V-Rh-In compound V2Rh3In (space group P4/mmm)
functional: r2SCAN + SOC
local orbital moment on V for spin quantisation along the a axis: 0.002 μB

cadmium tin diphosphide chalcopyrite, point defect Sn(i)
functional: r2SCAN+rVV10 with HSE06 band edges
remark: further charges may be stable
charge-state transition level (2+/4+) referenced to the VBM: 0.16 eV
charge-state transition level (2+/4+) under the CBM: 1.04 eV

Ir2TiGe (space group I4/mmm), 193Ir Mössbauer spectrum
functional: r²SCAN
Ir quadrupole splitting: 0.63 mm/s
EFG Vzz (Ir): 4.10 ×10²¹ V/m²
EFG asymmetry (Ir): 0.00

α-quartz silicon dioxide (space group P3221), F(O)–N(O) pair
functional: HSE06
Eb (> 0 is attractive) for (F(O)-N(O))•• from F(O)• + N(O)•: -0.70 eV

Ba-Ni-Ir-Ga compound BaNiIrGa (space group R3m), 193Ir Mössbauer parameters
functional: r²SCAN
Ir quadrupole splitting: 1.64 mm/s
EFG Vzz (Ir): 10.6 ×10²¹ V/m²
EFG asymmetry (Ir): 0.00

amorphous Ti0.7Ca0.3O1.7 on 4H-SiC
functional: r2SCAN with hybrid band edges
remark: a learned potential made the glass; this method failed a lab check: barrier for electrons
CBO (barrier for electrons): -0.352 eV

sodium copper phosphide (Na2CuP) (space group Cmcm)
functional: HSE06 + SOC
relaxation-time-normalized electrical conductivity of the undoped crystal at 600 K: 1.3e-05 ×10¹⁸ per Ω m s
relaxation-time-normalized electrical conductivity of the undoped crystal at 900 K: 0.0019 ×10¹⁸ per Ω m s

LaTa3O9 (space group Pnma), at 300 K
functional: r²SCAN
lattice contribution to the thermal conductivity: 2.9 W/m·K
isotopically pure κph: 3.0 W/m·K
phonon thermal conductivity for a grain size of 100 nm: 2.7 W/m·K
lattice thermal diffusivity αL: 1.1 mm²/s
heat-capacity-weighted anharmonic linewidth (% of frequency): 3.6

Ca-La-Co compound Ca3La4Co2 (space group C2/m)
functional: r²SCAN
magnetization M: 0.00 μB per atom

B(10-11) covered by Hf2S(0001)
functional: r2SCAN+rVV10
remark: this method failed a lab check: work of separation
work of separation: 4.27 J/m2

W-Fe-Rh-Pt compound WFeRhPt (space group I-4m2)
functional: r²SCAN
EFG Vzz (W): 2.15 ×10²¹ V/m²

copper iron chromium selenide (CuFeCr4Se8) (space group F-43m)
functional: r²SCAN
Weiss temperature θW: -239 K

SbB3O6 (space group C2), at 600 K
functional: r²SCAN
κph ∥ a: 6.0 W/m·K
b-axis lattice thermal conductivity: 2.7 W/m·K
lattice thermal conductivity along [001]: 2.8 W/m·K

Cs2IrCl5F (space group I4mm)
functional: r2SCAN+rVV10
absolute value of the spin moment μS at the Ir site (SOC included): 0.24 μB
net spin magnetic moment including spin–orbit interaction: 0.53 μB per formula unit

Fe-Ir compound FeIr2 (space group Cmcm)
functional: r²SCAN
EFG asymmetry (Fe): 0.30

BaSnO3(110) covered by TlI(010)
functional: r2SCAN+rVV10 with HSE06 band edges
remark: this method missed its lab check
CBM of TlI relative to BaSnO3: 1.42 eV